Simulation summary

K(UO2)2(C2O4)2(OH)·2H2O in P21/m by r2SCAN+U → mass per unit volume 3.71 g cm⁻³
La2SrSi2 in P4/mbm by r²SCAN → R at λ = 450 nm 48 %, R at λ = 550 nm 46 %, R at λ = 633 nm 52 %, R at λ = 650 nm 52 %
RhNiMg2Sb2 in Ibam by r²SCAN → free-carrier plasma energy without interband screening 3.52 eV, smallest principal Drude plasma energy ħω_p 3.05 eV, lowest plasmon energy 16.08 eV, solar-weighted absorptance of an optically thick sample 53 %, T_vis of a 10 nm film 48 %, energy width ΔE of the hyperbolic window 0.00 eV
Ga2Cu3Sr in Cmcm by r²SCAN → number of electrons in occupied 3d states per Cu atom 9.7, copper 3d band centre (filled states only, Fermi level at zero) -3.27 eV, number of electrons in occupied 4s states per Ga atom 1.2, gallium 4s band centre (filled states only, Fermi level at zero) -6.98 eV, number of electrons in occupied 4p states per Ga atom 2.9, gallium 4p band centre (filled states only, Fermi level at zero) -3.26 eV
Eu5SiO4Cl6 in C2/c by r²SCAN → elastic tensor component C11 58.3 GPa, elastic tensor component C12 24.4 GPa, elastic tensor component C13 25.4 GPa, elastic tensor component C22 77.8 GPa, elastic tensor component C23 42.3 GPa, elastic tensor component C33 89.9 GPa
Pd7MnAs2 in I4/mmm by r²SCAN → free-carrier plasma energy without interband screening 4.58 eV, smallest principal Drude plasma energy ħω_p 4.30 eV, −ε1/ε2 at 633 nm 0.19, solar-weighted absorptance of an optically thick sample 40 %, T_vis of a 10 nm film 25 %, energy width ΔE of the hyperbolic window 0.00 eV
BiHgEuK in F-43m by r2SCAN + spin-orbit coupling → orbital moment μL of Eu for spins parallel to the a axis -0.093 μ_B, orbital moment μL of Hg for spins parallel to the a axis -0.007 μ_B
Zr9HfMg2 in P4/mmm by r²SCAN → smallest zirconium–zirconium separation d_min 3.14 Å, nearest-neighbour Hf–Zr distance 3.17 Å, nearest-neighbour Mg–Zr distance 3.17 Å
NpCu2Cs3Br9 in C2/m by r2SCAN+rVV10 → magnitude of ms(Cu) with SOC 0.13 μ_B, total spin moment (SOC included) 0.06 μB per formula unit
HoI3O9 in P21/c by r2SCAN shifted to the HSE06 gap → nb(589 nm) 2.00, index of refraction at 589 nm for light polarized 8° from the c-axis 2.04, RI at 589 nm (almost normal to the bc plane) 2.11
MoGa2InO6 in C2/c by r2SCAN+U → elastic tensor component C44 73.9 GPa, elastic tensor component C55 65.6 GPa, elastic tensor component C66 59.9 GPa, elastic tensor component C15 -5.1 GPa, elastic tensor component C25 6.5 GPa, elastic tensor component C35 -1.1 GPa
Sc5As4Te in Immm by r²SCAN → bulk modulus K 86 GPa
Sn4Pd4Y3 in Immm by r²SCAN → absorption cross section per unit volume of a small sphere in water from 400 to 700 nm 20 μm²/μm³, absorption cross section per unit volume of a small sphere in water from 700 to 1350 nm 6.3 μm²/μm³
Sn4AuIr3La2 in P-4m2 by r²SCAN → number of electrons in occupied 5d states per La atom 2.1, lanthanum 5d band centre (filled states only, Fermi level at zero) -2.38 eV, number of electrons in occupied 4f states per La atom 0.2, lanthanum 4f band centre (filled states only, Fermi level at zero) -1.67 eV, number of electrons in occupied 5d states per Ir atom 8.2, iridium 5d band centre (filled states only, Fermi level at zero) -2.41 eV
Ru3MnSi2 in P4/mmm by r²SCAN → maximum local spin magnetic moment μ_spin within a sphere 3.58 μ_B
SrNiGeSi2 in I4mm by r²SCAN → number of electrons in occupied 3p states per Si atom 2.9, silicon 3p band centre (filled states only, Fermi level at zero) -3.69 eV
Y4PS3 in Cmmm by r²SCAN → number of electrons in occupied 4d states per Y atom 2.1, number of electrons in occupied 3p states per P atom 3.9, phosphorus 3p band centre (filled states only, Fermi level at zero) -3.63 eV, number of electrons in occupied 3p states per S atom 4.7, sulfur 3p band centre (filled states only, Fermi level at zero) -5.43 eV
MgCuGe2O6 in C2/c by r²SCAN → electron effective mass in a direction tilted 5 degrees from the perpendicular to the ab plane 14 m_0, electron effective mass along the b axis 32 m_0
Sc4Au2O in I4/mmm by r²SCAN → theoretical band gap including spin-orbit coupling 0.00 eV
Ga2Ir4FeMn in P4/mmm by r²SCAN → ⟨V_Bader⟩(Mn) 9.2 Å^3, ⟨V_Bader⟩(Fe) 9.2 Å^3, ⟨V_Bader⟩(Ir) 18.0 Å^3, ⟨V_Bader⟩(Ga) 9.9 Å^3
TlVO2(TeO3) in Pna21 by r²SCAN → me* along c 7.1 m_0, electron effective mass along the b axis 7.6 m_0, me* along a 17 m_0
calcium zirconium hexafluoride in Cmme by r2SCAN + spin-orbit coupling → spin-orbit-induced spin splitting in the valence band 0.00 meV, valence-band spin-splitting constant 0.00 eV Å, spin splitting of the conduction band 0.00 meV, conduction-band spin-splitting constant α 0.00 eV Å
Al2Te3 in Cc by r2SCAN+rVV10 → enthalpy of formation -0.52 eV per atom; vs measured: Al2Te3 (phase not stated): formation enthalpy = -78 kcal/mol (298 K, combustion microbomb calorimetry)
Sn3ZrLa4 in I4/mcm, Sn-119 Mossbauer data by r²SCAN → ⟨δ⟩ relative to CaSnO3 or SnO2 1.82 mm/s
GaTa4C3 in P63/mmc by r²SCAN → ρλ along the worst axis 20.5 ×10⁻¹⁶ Ω m²
Au2BaSbSe4 in I222 by HSE → theoretical band-gap energy 0.00 eV
CsLuMnSe3 in Cmcm by r2SCAN+rVV10 → number of electrons in occupied 5p states per Cs atom 6.0, Cs 5p-band center vs. VBM (occupied states) -8.07 eV, number of electrons in occupied 5d states per Lu atom 1.9, number of electrons in occupied 4f states per Lu atom 14, Lu 4f-band center vs. VBM (occupied states) -4.33 eV, number of electrons in occupied 3d states per Mn atom 5.4
Pd7SbP2 in I4/mmm, Sb-121 Mossbauer data by r²SCAN → δ(Sb) relative to InSb 0.55 mm/s, nuclear quadrupole coupling constant of antimony -2.46 mm/s, Vzz(Sb) 5.61 ×10²¹ V/m², asymmetry parameter η of the Sb EFG tensor 0.00
PdPrSb in P63/mmc by r²SCAN → elastic tensor component C11 163 GPa, elastic tensor component C12 96.3 GPa, elastic tensor component C13 55.0 GPa, elastic tensor component C33 102 GPa, elastic tensor component C44 35.9 GPa
PdSeS in P212121 by r2SCAN+rVV10 → bulk modulus K 49 GPa
Pd2BaAs2 in I4/mmm by r²SCAN → ρλ along the worst axis 48.8 ×10⁻¹⁶ Ω m²
double perovskite OsCa3O6 by r²SCAN → magnitude of ms(Os) with SOC 0.84 μ_B